DFT results

According to r2SCAN+rVV10, the band of the antisymmetric O-H stretch of hydrogen-bonded OH2 bonded to La (one mode per cell) at the reacting site before the step La-O-H* + HfCl4 → La-O-HfCl3* + HCl (earlier: LaCp3 binds at O-H and loses Cp as CpH, then H2O replaces the grafted group's Cp with OH, releasing CpH (twice)) on α-cristobalite SiO2(101) slab bearing 4.9 single silanols (≡Si-OH) per square nanometer of surface (cell area 1.6 nm²) (remark: such values missed their lab check in r2SCAN+rVV10; other bonds also changed, which the equation doesn't show; rough for a hydrogen-bonded group) has an anharmonic wavenumber ν̃_anh (Morse approximation) of 3478 1/cm.